Calculated properties

[HSE06 hybrid DFT] Mg2SrP2 [P-3m1, no. 164]: volume per atom = 23.1 Å³/atom
[PET-OMAD-S (machine-learned potential)] InNbHf [I4mm, no. 107]: volume per atom = 20.0 Å³/atom
[PET-OMat-S (machine-learned potential)] Ag2In2STe2Se [C2]: volume per atom = 30.8 Å³/atom
[MACE-MPA-0 (machine-learned potential)] NaAgBi2W4O16 [Cm]: volume per atom = 14.3 Å³/atom
[PET-OMat-S+D3(BJ) (machine-learned potential)] InKSbH [R3m, no. 160]: volume per atom = 28.4 Å³/atom
[r2SCAN meta-GGA] Ba2SeH2 [I4/mmm, no. 139]: volume per atom = 24.3 Å³/atom
[DFT (PBEsol)] Al7P4As3 [R3, no. 146]: volume per atom = 21.5 Å³/atom
[PET-OMAD-S (machine-learned potential)] Cd4SSeTe2 [Pmmm, no. 47]: volume per atom = 24.2 Å³/atom
[DFT (PBEsol)] Pd2La2Mg3 [C2/m, no. 12]: volume per atom = 23.1 Å³/atom
[r2SCAN meta-GGA] WMoTa2Si2C6 [Cm, no. 8]: volume per atom = 12.4 Å³/atom
[DFT-LDA] Hf4Ti2PdSb [Pm]: volume per atom = 18.2 Å³/atom
[DFT-LDA] CuSn3O4 [Amm2, no. 38]: volume per atom = 16.4 Å³/atom
[r2SCAN meta-GGA] Ti5C4O [Immm, no. 71]: volume per atom = 10.1 Å³/atom
[PET-OMAD-S (machine-learned potential)] chalcopyrite ZnSiP2 [I-42d]: volume per atom = 18.7 Å³/atom
[BEEF-vdW] Cu4Pt2La3 [C2/m, no. 12]: volume per atom = 21.9 Å³/atom
[DFT (PBEsol)] MgPb2SnSe2S2 [P21/m]: volume per atom = 24.6 Å³/atom
[r2SCAN meta-GGA] In4Pt16Ce3La [P-43m, no. 215]: volume per atom = 18.6 Å³/atom
[BEEF-vdW] AuRh3Mn4Sb4 [P-43m, no. 215]: volume per atom = 20.1 Å³/atom
[r²SCAN+rVV10] La2NiCuGe2 [P-6m2]: volume per atom = 21.4 Å³/atom
[DFT (PBEsol)] GaInRb2As2O [Cm, no. 8]: volume per atom = 25.6 Å³/atom
[r2SCAN meta-GGA] NiPdCo3Fe5 [P4mm, no. 99] (remark: doubtful: it relaxed to a cell whose proportions differ from the given one's by over 8%): volume per atom = 12.0 Å³/atom
[r2SCAN meta-GGA] pyrite-type GeN2 [Pa-3, no. 205]: volume per atom = 8.6 Å³/atom
[SevenNet-l3i5 (machine-learned potential)] LaCe3Co2Ni2N2 [Fmmm]: volume per atom = 17.8 Å³/atom
[r²SCAN+D3(BJ)] Hf5Se6Te4 [Cm]: volume per atom = 28.0 Å³/atom
[r2SCAN meta-GGA] TiNi2SiGe [Fmm2]: volume per atom = 13.3 Å³/atom
[PET-OMat-S+D3(BJ) (machine-learned potential)] VMg2Br6 [C2/m, no. 12]: volume per atom = 25.8 Å³/atom
[SevenNet-l3i5 (machine-learned potential)] BiSc2O [P4/nmm, no. 129]: volume per atom = 18.9 Å³/atom
[DFT (PBEsol)] ScTiO [P4/nmm]: volume per atom = 13.0 Å³/atom
[rVV10] In2Bi2Sb2Te9 [Cm, no. 8]: volume per atom = 34.3 Å³/atom
[MACE-MPA-0 (machine-learned potential)] Hg2Cd3SeTe4 [Imm2, no. 44]: volume per atom = 35.6 Å³/atom
[DFT (PBEsol)] dichromium carbide [I4/mcm, no. 140]: volume per atom = 8.7 Å³/atom
[r2SCAN meta-GGA] AuRb2Br4 [P4/mmm, no. 123]: volume per atom = 37.8 Å³/atom